DFT results

## Nb2Ru, (001) film, about 10 Å thick, with V for the outermost Nb
PBEsol+SOC results
E_vac − EF: 3.82 eV

## Hf1 In2 (P4/mmm, tetragonal), point defect Sn_In, substituted fraction x = 1/16
rMS-RPBEl results
remark: doubtful: it includes the strain energy of another functional's geometry
energy of substitution: -0.38 eV

## triiron aluminide, thin film exposing the (10-10) face, film thickness ca. 9 Å, Miller–Bravais indices {10-10} in the underlying hexagonal lattice
DFT-HSE06 results
remark: doubtful
E_vac − EF: 4.42 eV

## Ni1 Pt2 Ru3 (P3m1, trigonal), (11-20)-oriented surface, thickness t = 4.1 Å
DFT-r2SCAN results
remark: doubtful
specific surface energy: 2.56 J/m^2

## NiSbO2 (C2221)
TM results
calculated energy band gap: 0.00 eV

## 6R-tantalum(IV) sulfide (R3m, rhombohedral), point defect F_S (site 4 of 4), substituted fraction x = 1/16
optB88-vdW results
DOS near EF (about ±0.4 eV): 0.548 states/eV per atom

## Co1 Ir1 La1 P2 (I-4m2, tetragonal), point defect C_i⁰, simulation box of 25 atoms
r2SCAN+SOC results
DOS near EF (about ±0.4 eV): 0.547 states/eV per atom

## MgInAl (I4mm), neutral In vacancy, 27-atom cell, from the pure elements
r2SCAN+D3(BJ) results
remark: doubtful: it includes the strain energy of another functional's geometry
defect formation enthalpy ΔHf: 0.73 eV